N/Mo(211) with 2.1 N atoms nm⁻² adsorbed on the originally clean surface, removal of one surface atom as Mo(g), simulation cell with a 0.97 nm² cross-section parallel to the surface / rev-vdW-DF2//r2SCAN+rVV10 (remark: not checked against measurements; an upper bound; its electronic state is in doubt; r2SCAN+rVV10's magnetism here may be an artefact) / ΔE_rem (minimum over sites found, any ligands supplied by the surface) 7.63 eV
WOCl4* → WOCl3* + Cl* over Si-terminated tetragonal WSi2(112) in the presence of 3.2 N(CH3)2 per nm², 1.24 nm² of surface per periodic cell / optB88-vdW//rev-vdW-DF2 (remark: the same calculation in rev-vdW-DF2 missed its lab check on clean surfaces' barriers; the layer rearranges into a higher form than its reference, and a lower one may exist) / barrier height from the adsorbed reactant to the transition state 1.02 eV
m-hafnium dioxide, Mg_Hf-Nb_Hf, charge 0, spin 1/2, about C1 symmetry, nucleus: Nb with 7 O at 1.84 to 2.31 Å, part of the defect, 4.24 Å from the atom with the most spin / PBEsol on HSE06 geometries (remark: this charge is never the stable one) / N↑ − N↓ in the atom's Voronoi cell -0.001 electrons
P-4m2 phase of GaAlAs2 in which silicon substitutes for 6.25% of the arsenic atoms (1.4×10²¹ dopants per cm³), non-SOC calculation, ordered alloy host at its undoped r2SCAN lattice constants, periodic neutral impurity array / DFT (r2SCAN) (remark: not checked against measurements) / doping shift ΔEv of the lowest-energy component of the split VB edge -0.672 eV / VBM spectral weight (lowest split component) 8 % / dopant-induced energy shift of the second-lowest-lying state split from the valence-band edge 0.180 eV / spectral weight of the second-lowest sublevel of the split valence band edge 47 % / doping shift of the third-lowest level of the split valence-band edge 0.232 eV / spectral weight of the third-lowest component of the split valence band edge 45 %
interstitial H near the interface of GeO2 on Ge(110), 2.4 Å into the Ge from interface 2, bonded to 2 Ge at charge +1, bonded to 1 Ge at charge -1, Fermi level at the VBM of Ge, against H2 molecules / HISS (remark: one site in one model; not checked against measurements) / formation energy of the +1 charge state 0.94 eV / formation energy of the 0 charge state 1.87 eV / formation energy of the -1 charge state 2.20 eV
AlF3, recoiling Al atom, α-AlF3 structure, bonded to 6 F, 176-atom cell at 0 K, kicked about 3° off [10-10], 40° from pointing at a bonded neighbour, on a line that passes 1.1 Å from the F atom 1.4 Å ahead, one trajectory after a recoil of 81 eV / r2SCAN molecular dynamics (remark: there may be one vacancy fewer) / number of Al lattice sites left unoccupied 2 / number of F lattice sites left unoccupied 0.00
Pt(111) slab with a single Zr-for-Pt substitution at 2.3 Å depth / rev-vdW-DF2 / Δz of Zr from the topmost clean-surface atoms (positive outward) -2.15 Å / Zr displacement from the ideal lattice site 0.16 Å / Zr–Pt nearest-neighbour distance 2.75 Å / Zr Bader charge 1.83 e / maximum host-atom displacement 0.09 Å
interstitial O in amorphous InGaZnO4 of low density (4.75 g/cm³), at a site where it rests at charge 0 as a peroxide ion, with O bonded to Zn at 1.92 Å, In at 2.20 Å, and O bonded to In at 2.14 Å, In at 2.31 Å / DFT (r2SCAN) (remark: a learned potential made the glass; not checked against measurements, and a related check on crystals missed; a single hole may be bound too weakly; one site in one model; includes a lasting rearrangement of the glass) / (−/2−) defect level below the bottom of the conduction band 1.26 eV / (−/2−) defect level above the top of the valence band 0.35 eV
layered hexagonal (held flat) GaN with Li on 12.5% of the cation sites and Hf on 25% of the cation sites, stress-free, one quasi-random Ga30Hf12Li6N48 cell / DFT (LDA) (remark: the same calculation in HSE06 missed its lab check) / calculated band gap (counting any defect levels) 1.53 eV
a Si vacancy near the interface of HfO2/SiO2 on Si0.75Ge0.25(001) strained to Si, 3.1 Å into the Si0.75Ge0.25 from interface 4, the lower (001) face of Si0.75Ge0.25 against SiO2, at a site bonded to 2 Ge + 2 Si / hybrid DFT (HSE06) (remark: one site in one model; a nearby site is lower; a lower state of another sort isn't counted; not converged with the cell's size; this method missed its lab check) / effective correlation energy U_eff at charge state 0 0.38 eV / effective correlation energy U_eff at charge state -1 0.32 eV
amorphous indium-zinc oxide (2:1 In:Zn), O atom (of a hydroxyl; neighbours In at 2.13 Å (which has 6 O), In at 2.16 Å (6 O); H at 0.992 Å; 0.99 Å from the defect) at interstitial H (charge +1; as a hydroxyl; nearest metals In at 2.6 Å, In at 2.7 Å, In at 3.0 Å, In at 3.1 Å and In at 3.1 Å) / r2SCAN ΔSCF (remark: a learned potential made the glass; includes a lasting rearrangement of the glass; without the cell's charged background, about 0.2 eV higher per unit of positive charge) / O 1s core-level binding energy shift relative to the O average in the defect-free film 0.88 eV
orthorhombic antipolar Hf0.5Zr0.5O2 (space group No. 61, Pbca) containing erbium on 6.25% of its cation sites and charge-balancing oxygen vacancies on 1.56% of its O sites, 0% biaxial strain relative to the polar phase's (001) plane, lowest-energy orientation for this phase, one Hf15Zr15Er2O63 SQS cell / r2SCAN+rVV10 / average Bader charge per Er atom 2.20 e / average Bader charge per Hf atom 2.73 e / average Bader charge per Zr atom 2.69 e / average Bader charge per O atom -1.36 e
MgO (Fm-3m), Re on Mg's site, net spin 2 μB at charge +1 and 1 μB at charge 0 / HISS (remark: the carrier changes its orbital on the way; from an extrapolated curve; such barriers missed their lab check, and real ones can be far lower) / classical electron trapping barrier from configuration-coordinate potential energy curves, defect charge +1 before capture 0.29 eV
an extra Rh atom in amorphous Sc2O3, charge 0, mean over cells' lowest sites / DFT (r2SCAN) (remark: not checked against measurements; a learned potential made the glass; the glass settled further in some cells) / E_sol (ref. bulk Rh) 2.49 eV / solution energy relative to a free Rh atom -2.92 eV
adsorbed PCH3 → adsorbed CH3 + adsorbed P on θ-CuAl2(101) with Al/Cu termination / r2SCAN+rVV10//rev-vdW-DF2 (remark: not checked against measurements) / reaction energy E_rxn, non-interacting separate adsorbates -0.17 eV
MoCl5 adsorbed on a free monolayer of h-BN, coverage 0.74 per nm², intact / rev-vdW-DF2//r2SCAN+rVV10 (remark: not checked against measurements) / adsorption energy E_ads (negative = exothermic) -0.46 eV
Si-doped InAlP2 (P-4m2, 6.25% of In sites substituted, 6.8×10²⁰ cm⁻³), non-SOC calculation, ordered alloy host at its undoped r2SCAN lattice constants, periodic neutral impurity array / DFT (r2SCAN) (remark: the same calculation in HSE06 missed its lab check) / calculated ΔEg on doping (host-like band edges) -0.029 eV
CH2 adsorbed on Co/Si-terminated CoSi(100) precovered with 6.8 CH3 per nm², 1.17 nm² cell / r2SCAN+rVV10//rev-vdW-DF2 (remark: the same calculation in rev-vdW-DF2 missed its lab check on clean surfaces; the layer rearranges into a higher form than its reference, and a lower one may exist; the slab's lower magnetic state isn't used) / formation energy with CH4(g) and H2(g) as reference states 1.68 eV / change in adsorption energy relative to the clean surface (positive = weaker binding) 0.79 eV
Ga2O3 with an amorphous structure, O atom (neighbours Ga at 1.85 Å (which has 4 O), Ga at 1.91 Å (5 O), Ga at 1.96 Å (5 O); 2.31 Å from the defect) at an O vacancy (charge +2; the missing O was bonded to 4 Ga; nearest metals Ga at 2.1 Å, Ga at 2.2 Å, Ga at 2.3 Å, Ga at 2.5 Å and Ga at 3.4 Å) / DFT (r2SCAN) (remark: not checked against measurements; a learned potential made the glass; without the cell's charged background, about 0.2 eV higher per unit of positive charge; with the core hole its sign may differ) / initial-state O 1s core-level shift (CLS) from the mean O binding energy in the defect-free film 0.71 eV / initial-state ΔBE(O 1s) vs. the same atom without the defect 1.00 eV
amorphous In-Ga-Zn oxide (In:Ga:Zn = 2:1:2), Zn atom (bonded to 4 O; 3.61 Å from the defect) at an O vacancy (charge +2; the missing O was bonded to 2 In and 1 Ga; nearest metals Ga at 2.0 Å, In at 2.2 Å, In at 2.5 Å, Ga at 3.3 Å and Zn at 3.6 Å) / HSE06 on r2SCAN geometries (remark: such values missed their lab check; a learned potential made the glass; includes a lasting rearrangement of the glass) / C_Q (e²qQ/h) of ⁶⁷Zn -21.7 MHz
amorphous indium gallium zinc oxide with an atomic ratio of In:Ga:Zn = 2:3:1, Ga atom (bonded to 5 O; 3.91 Å from the defect) at an O vacancy holding two H (charge +2; as one H on metal and a hydroxyl; the missing O was bonded to 1 In, 2 Ga and 1 Zn; nearest metals Ga at 1.8 Å, Ga at 2.3 Å, In at 2.4 Å, Zn at 2.8 Å and Ga at 3.4 Å) / DFT (r2SCAN) (remark: such values missed their lab check; a learned potential made the glass) / ⁷¹Ga quadrupolar coupling constant C_Q -12.7 MHz / EFG asymmetry parameter η 0.59
oxygen atom transfer TS, Ir(CH2CHCH2)(CO)3 + N2O → IrO(CH2CHCH2)(CO)3 + N2, in the gas phase, 2-step reaction in the singlet state, step 1 / ωB97X-D3(BJ) / magnitude of the imaginary vibrational frequency 778 cm⁻¹ / net Hirshfeld charge on the first reactant moiety 0.20 e
otherwise hydrogen-covered InN(000-1) surface, reaction C2H5* + H* → C2H6(g) (recombinative desorption) at two neighbouring top atoms (N-C2H5 and N-H), 3/4 ML H, 1.30 nm² supercell / transition-state theory on r2SCAN+rVV10 (remark: this method missed its lab check on barriers; a spin crossing wasn't calculated; its electronic state is in doubt) / log10(k/s⁻¹) at 400 °C -11.2 / log10(k/s⁻¹) at 550 °C -6.3 / log10(k/s⁻¹) at 700 °C -2.9
silanol-terminated SiO2(101) in the α-cristobalite structure, αOH = 4.9 OH/nm² (single silanols only), reaction O-V(NMe2)3* + H2O → O-V(NMe2)2(OH)* + HNMe2 (co-reactant's ligand exchange; following O-H* + V(NMe2)4 → O-V(NMe2)3* + HNMe2; the grafted V is bonded to one O of the surface), cell cross-section 1.63 nm² parallel to the surface / rev-vdW-DF2//r2SCAN+rVV10 (remark: not checked against measurements; the reference surface isn't in its lowest form; the reference surface relaxed to a lower form) / E_ads before reaction (negative = bound) -0.52 eV / energy of reaction between isolated reactants and isolated products -0.12 eV / energy of the separated products relative to the separated reactants, at the best site found -0.35 eV / reaction energy to the adsorbed product state, referenced to the separated reactants, before desorption -0.75 eV / energy needed to release the adsorbed product into the gas phase 0.63 eV